When a surface Hf atom (bonded to 6 O, and to O of the adsorbate; 1.6 Å below the adsorbate-free surface's top heavy atom) beside reacted HCOOH (split into CHO2 (on Hf) and H (on N)) on aminated monoclinic HfO2(001), with 3.8 bridging NH2 and 3.8 bridging OH per nm² (coverage 0.95 per nm²) is calculated with HSE06 ΔSCF on r2SCAN+rVV10 geometries (remark: its lab check passed, but had no case like this; the surface is metastable, as it has a lower form; other products may be lower; less sure for a transition metal in a compound), the core-level Hf 4f7/2 binding-energy shift (relative to the substrate's own line) is 0.12 eV.